Simulation summary

1. H* on Si-terminated CoSi2(111) pre-covered with 8.1 H nm⁻², 1.49 nm² cell: rev-vdW-DF2 (remark: the layer has a lower arrangement that the search missed) d(H_ads–Co_surf), shortest 1.61 Å, d(H_ads–Si_surf), shortest 1.72 Å